Computed values

Q: What does RPBE ΔSCF on r²SCAN+rVV10 geometries give for a surface Ru atom (bonded to 9 Ru, and to P of the adsorbate; 1.2 Å below the adsorbate-free surface's top heavy atom; one of 2 alike) beside reacted PCl3 (split into ClP (on O and Ru) and 2 × Cl (on Ru)) on Ru(0001)-p(2×2)-O (θ = 1/4, hcp sites) (adsorbate coverage of 0.99 per nm²) (remark: its lab check passed, but had no case like this; other products may be lower)?
A: The core-level Ru 3d5/2 binding energy (from the Fermi level, calibrated to one measured line) is 279.76 eV and the core-level Ru 3d5/2 binding-energy shift (relative to the substrate's own line) is -0.23 eV.